First-principles data

Crystal & Case & Method & Remark & Hf 4f7/2 core ionization energy (relative to the vacuum level of the surface with no adsorbate, calibrated using one experimental peak) [eV] \\
\hline
amorphous HfO2 with 6.7 OH per nm² & surface Hf atom (bonded to 6 O, and to O of the adsorbate; 3.2 Å below the adsorbate-free surface's top heavy atom) beside intact adsorbed EtCOOH, coverage 0.84 per nm² & r2SCAN ΔSCF on r2SCAN+rVV10 geometries & its lab check passed, but had no case like this; one small patch, and a learned potential made the glass; its calibration, in a metal, may not carry over; less sure for a transition metal in a compound & 20.91 \\